First-principles data

We ran TASK on BeCdP4Sn2 in No. 82 and found that its calculated minimum direct energy gap is 1.634 eV.
We ran GGA-PBEsol on F6MgSn in No. 12 and found that its calculated minimum direct energy gap is 5.058 eV.